Computed values

r²SCAN+rVV10 gives BrClGdH (space group P-3m1, no. 164) a mean atoms-in-molecules (AIM) basin volume for Gd of 15.5 Å^3, a mean atoms-in-molecules (AIM) basin volume for H of 7.3 Å^3, a mean atoms-in-molecules (AIM) basin volume for Br of 33.0 Å^3 and a mean atoms-in-molecules (AIM) basin volume for Cl of 29.2 Å^3.
r²SCAN gives In4IrY5 (space group P4/mmm, no. 123) a mean atoms-in-molecules (AIM) basin volume for Y of 17.5 Å^3, a mean atoms-in-molecules (AIM) basin volume for Ir of 29.2 Å^3 and a mean atoms-in-molecules (AIM) basin volume for In of 33.7 Å^3.
r²SCAN predicts that Ca2Ge3Pd4Sb (space group P-4m2, no. 115) has a mean atoms-in-molecules (AIM) basin volume for Ca of 14.3 Å^3, a mean atoms-in-molecules (AIM) basin volume for Pd of 21.9 Å^3, a mean atoms-in-molecules (AIM) basin volume for Ge of 19.2 Å^3 and a mean atoms-in-molecules (AIM) basin volume for Sb of 24.1 Å^3.
r²SCAN predicts that C2NbSc2 (space group R-3m, no. 166) has a mean atoms-in-molecules (AIM) basin volume for Sc of 15.7 Å^3, a mean atoms-in-molecules (AIM) basin volume for Nb of 11.3 Å^3 and a mean atoms-in-molecules (AIM) basin volume for C of 14.7 Å^3.
r²SCAN predicts that Ni3RhZn (space group P21/m, no. 11) has a mean atoms-in-molecules (AIM) basin volume for Ni of 11.0 Å^3, a mean atoms-in-molecules (AIM) basin volume for Rh of 15.1 Å^3 and a mean atoms-in-molecules (AIM) basin volume for Zn of 10.5 Å^3.
r²SCAN+rVV10 predicts that Ba3Bi6Se13Sr (space group P21/m, no. 11) has a mean atoms-in-molecules (AIM) basin volume for Ba of 27.1 Å^3, a mean atoms-in-molecules (AIM) basin volume for Sr of 19.2 Å^3, a mean atoms-in-molecules (AIM) basin volume for Bi of 24.5 Å^3 and a mean atoms-in-molecules (AIM) basin volume for Se of 34.4 Å^3.
r²SCAN gives IrZnZr4 (space group I422, no. 97) a mean atoms-in-molecules (AIM) basin volume for Zr of 18.7 Å^3, a mean atoms-in-molecules (AIM) basin volume for Ir of 26.0 Å^3 and a mean atoms-in-molecules (AIM) basin volume for Zn of 18.3 Å^3.
r²SCAN+rVV10 predicts that Bi2Mg (space group Cmcm, no. 63) has a mean atoms-in-molecules (AIM) basin volume for Mg of 7.7 Å^3 and a mean atoms-in-molecules (AIM) basin volume for Bi of 40.0 Å^3.